crystal, space group, system, theory, result, expt.
cubic Mn3Ga, Fm-3m, +3% uniaxial strain along [110], DFT (PBE), DOS near E_F (about ±0.2 eV) 0.834 states/eV per atom; ⟨v_F⟩ 1.773 10⁵ m/s; maximum atom-resolved spin moment 2.727 μB, "unstrained Mn3Ga (D0_22, I4/mmm): ordered moment = 3.29 μB (for Mn, 2b site, total magnitude, tilted 21 deg from c-axis, neutron diffraction)"
L10 TiGa, P4/mmm, -, DFT (PBEsol), DOS near E_F (about ±0.2 eV) 0.698 states/eV per atom; ⟨v_F⟩ 4.232 10⁵ m/s, -